Simulation summary

With r2SCAN, we obtain for the (100) tetragonal Zr4CuP surface in No. 124 (terminated by half a layer of Cu, with Zr beneath) a work function Φ of 3.66 eV.
Calculations on the (0001) hexagonal Ti3GaC2 surface in No. 194 (Ga-terminated, with Ti beneath) with r2SCAN yield a work function Φ of 4.52 eV.
Calculations on the (110) cubic UNi4Sn surface in No. 216 (terminated by half a layer of Ni, with UNi2Sn beneath) with r2SCAN yield a displacement of surface nickel atoms away from the middle of the slab of -0.54 angstrom.
With r2SCAN+rVV10, we obtain for the (101) surface of AgCd2GaSe4 in I-42m (ending in half a plane of Ag over Se) a displacement of surface silver atoms away from the middle of the slab of -1.11 angstrom.
Calculations on the (100) surface of ZrAuIn in F-43m (ending in half a plane of Au over ZrIn) with r2SCAN yield a mean in-plane tensile surface stress of 1.2 N/m.
With r2SCAN+rVV10, we obtain for the (110) antiperovskite La3InO surface in No. 221 (terminated by half a layer of La, with LaInO beneath) a work function Φ of 2.79 eV.
Calculations on the point defect Ti_Ta in M-terbium orthotantalate with r2SCAN with HSE06 band edges (remark: further charges may be stable) yield a zero-phonon energy for electron capture at a centre of charge 0 of 4.59 eV, an E_rel (e⁻ capture at q = 0) of 1.19 eV, a ⟨ħω⟩ (e⁻ capture, initial q = 0) of 52 meV, a HR factor S, lower limit (e⁻ capture, charge state 0) of 22.8, a classical barrier for nonradiative electron capture in the 0 charge state of 2.42 eV and a peak emission energy E_em for electron capture at charge 0 (if radiative) of 3.40 eV.
Calculations on a random substitutional alloy of Hg0.633Ti0.367Se in No. 1 with r2SCAN+rVV10 (remark: The cell didn't keep the structure that is given, since its atoms moved up to 3.6 Å from their sites and it was strained by 6%, so its values are those of a distorted form) yield an atomic volume of 26.3 Å^3/atom.
With CCSD(T) embedded in RPA+, we obtain for diffusion of interstitial Cr in 4H-carborundum (q=0) (remark: At the highest saddle the closed shell isn't the lowest electronic state; If the spin changes on the way, to 2 unpaired electrons, the barrier in r2SCAN in the smaller cell could be as low as 3.01 eV; If the spin changes on the way, to 4 unpaired electrons, the barrier in r2SCAN could be as low as 2.60 eV; If the spin changes on the way, to 4 unpaired electrons, the barrier in HSE06 could be as low as 2.50 eV; this method missed its lab check) an E_m in the (0 0 1) plane of 3.55 eV.
With r2SCAN, we obtain for the (103) tetragonal PrNi2Ge2 surface in No. 139 (Ni-terminated, with Ge beneath) a surface energy of 1.15 J/m2.
With r2SCAN, we obtain for one nickel and one tin atom with their lattice sites swapped in shandite-type Ni3Sn2S2 (charge: 0) (remark: ends as another defect, in which an exchanged atom lies far from the site that it was given) an antisite pair formation energy (nearby sites) of 3.69 eV.
With r2SCAN, we obtain for the (130) surface of SiO2 in C2/m (ending in O over Si) a displacement of surface oxygen atoms away from the middle of the slab of -1.14 angstrom.